[r²SCAN] cubic TiV2W (Fm-3m, No. 225): CIE L* = 76, a* coordinate in CIELAB color space = 0.00, yellowness (b*) = 0.00, chroma C* = 0.00
[r²SCAN] monoclinic Nb3V2W2 (C2/m, No. 12): CIE L* = 80, a* coordinate in CIELAB color space = 1, yellowness (b*) = 1, chroma C* = 2
[r²SCAN] monoclinic Pd2PtAg6 (C2/m, No. 12): CIE L* = 81, a* coordinate in CIELAB color space = 0.00, yellowness (b*) = 5, chroma C* = 5
[r²SCAN] monoclinic Pd8SnGe2 (C2/m, No. 12): CIE L* = 79, a* coordinate in CIELAB color space = 0.00, yellowness (b*) = 5, chroma C* = 5
[r²SCAN] orthorhombic Cu2AuSn (Ama2, No. 40): CIE L* = 85, a* coordinate in CIELAB color space = -1, yellowness (b*) = 4, chroma C* = 4
[r²SCAN] Y2CuAg (Fm-3m): CIE L* = 69, a* coordinate in CIELAB color space = 5, yellowness (b*) = 8, chroma C* = 9
[r²SCAN] hexagonal Sc6FeSb2 (P-62m, No. 189): CIE L* = 72, a* coordinate in CIELAB color space = 2, yellowness (b*) = 3, chroma C* = 4
[r²SCAN] tetragonal YCoNiGe2 (I-4m2, No. 119): CIE L* = 69, a* coordinate in CIELAB color space = 7, yellowness (b*) = 0.00, chroma C* = 7
[r²SCAN] orthorhombic La2Cu2Au3 (Cmcm, No. 63): CIE L* = 78, a* coordinate in CIELAB color space = 2, yellowness (b*) = 8, chroma C* = 8
[r²SCAN] In3Ga4Sn (Pmmn): CIE L* = 94, a* coordinate in CIELAB color space = 0.00, yellowness (b*) = 0.00, chroma C* = 1
[r²SCAN] monoclinic Y2ScHf3N6 (C2/m, No. 12): CIE L* = 86, a* coordinate in CIELAB color space = -3, yellowness (b*) = 96, chroma C* = 96
[r²SCAN] rhombohedral Sc2ZrS (R3m, No. 160): CIE L* = 76, a* coordinate in CIELAB color space = 1, yellowness (b*) = 4, chroma C* = 4
[r²SCAN] Sc2IrSi (Amm2): CIE L* = 81, a* coordinate in CIELAB color space = -1, yellowness (b*) = 11, chroma C* = 11
[r²SCAN] tetragonal Eu3Ag2 (P4/mbm, No. 127): CIE L* = 80, a* coordinate in CIELAB color space = 0.00, yellowness (b*) = 4, chroma C* = 4
[r²SCAN] cubic Pd7Te (Fm-3m, No. 225): CIE L* = 85, a* coordinate in CIELAB color space = -2, yellowness (b*) = 7, chroma C* = 7
[r²SCAN] hexagonal Sc2In (P-62m, No. 189): CIE L* = 75, a* coordinate in CIELAB color space = 4, yellowness (b*) = 5, chroma C* = 6
[r²SCAN] WNi2RhPt (P21/m): CIE L* = 83, a* coordinate in CIELAB color space = 0.00, yellowness (b*) = -1, chroma C* = 1
[r²SCAN] Sc3Au2In (P-3m1): CIE L* = 74, a* coordinate in CIELAB color space = 1, yellowness (b*) = 3, chroma C* = 3
[r²SCAN] SmCo2P2 (I4/mmm): CIE L* = 75, a* coordinate in CIELAB color space = -1, yellowness (b*) = 5, chroma C* = 5
[r²SCAN] orthorhombic MoNiIr2 (Pmmn, No. 59): CIE L* = 83, a* coordinate in CIELAB color space = 0.00, yellowness (b*) = -3, chroma C* = 3
[r²SCAN] trigonal SrAu8Bi3 (P3m1, No. 156): CIE L* = 83, a* coordinate in CIELAB color space = 1, yellowness (b*) = 2, chroma C* = 2
[r²SCAN] tetragonal Ca3Mg2Zn (P4/mmm, No. 123): CIE L* = 82, a* coordinate in CIELAB color space = -1, yellowness (b*) = 1, chroma C* = 2
[r²SCAN] rhombohedral Ba2CuAu6Si (R-3m, No. 166): CIE L* = 75, a* coordinate in CIELAB color space = 1, yellowness (b*) = -1, chroma C* = 2
[r²SCAN] monoclinic NbRhPt4 (C2/m, No. 12): CIE L* = 84, a* coordinate in CIELAB color space = -2, yellowness (b*) = 1, chroma C* = 3